Formula & Space group & System & Method & Volume [Å³/atom] \\
\hline
Al$_3$Cu$_2$Rh & P-3m1 & - & r²SCAN & 13.0 \\
Ni2GeO4 & Fd-3m & +1% biaxial strain in the (001) plane & r²SCAN & 10.0 \\